{"formula": "pristine Co(0001)", "case": "surface Co atom (bonded to 9 Co, and to C of the adsorbate; level with the adsorbate-free surface's top heavy atom; one of 2 alike) beside reacted EtI (split into C2H5 (on Co) and I (on Co)), adsorbed at a surface density of 1.19 × 10¹⁴ per cm²", "xc": "PBEsol ΔSCF on r2SCAN+rVV10 geometries", "remark": "its lab check passed, but had no case like this; other products may be lower; about the mean of a spin-split line", "Co 2p3/2 BE shift from the substrate signal [eV]": -0.13}